Formula  Case  Theory  Remark  Log10 of the uptake rate on Mo(110) over that on SiO2 (250 °C)  Log10 of the uptake rate on Mo(110) over that on SiO2 (400 °C)  Log10 of the uptake rate on Mo(110) over that on SiO2 (550 °C)
clean Mo(110) vs. amorphous SiO2 with 4.1 OH/nm²  initial uptake of MoCl5 after the inhibitor imidazole (100 Pa; a layer with a one-molecule gap in each cell wherever it stays), P_prec = 10 Pa  transition-state theory on rev-vdW-DF2//r2SCAN+rVV10 (no better than guessing on published processes)  this method missed its lab check on sticking probabilities; first steps on ideal surfaces, not a film's selectivity; one patch of a glass that a learned potential made; the slab has a lower form; this approach missed its lab check on selectivity; uptake on Mo(110) may be too high; uptake on SiO2 may be too low  2.0  2.5  2.8